First-principles data

Q: What does HSE06 give for interstitial H near the interfaces of the HfO<sub>2</sub>/SiO<sub>2</sub> stack on Si(110) (3.4 Å into Si from interface 1, upper Si(110)/SiO<sub>2</sub> interface, 2 Si bonds at q = +1, 1 Si bonds at q = -1) (remark: one site in one model; a metastable level; this method missed its lab check)?
A: The thermodynamic transition level ε(+1/0) relative to the Si valence band maximum is 0.89 eV, the CTL (+1/0) depth below the Si CBM is 0.24 eV, the +1/0 trap level above the valence band edge of amorphous SiO<sub>2</sub> is 4.43 eV, the E<sub>C</sub> − E<sub>t</sub> (+1/0, a-SiO<sub>2</sub>) is 3.04 eV, the +1/0 trap level above the valence band edge of amorphous HfO<sub>2</sub> is 3.75 eV and the E<sub>C</sub> − E<sub>t</sub> (+1/0, a-HfO<sub>2</sub>) is 1.81 eV.

Q: What does TASK give for a Si vacancy with 3 extra H atoms near the SiO<sub>2</sub>/Si(001) interface in model 2 (2.7 Å on the silicon side of interface no. 1) (remark: one site in one model; one charge is only metastable; includes a wider rearrangement of the stack; the same calculation in HSE06 missed its lab check)?
A: The thermodynamic transition level ε(0/-1) relative to the Si valence band maximum is 1.05 eV.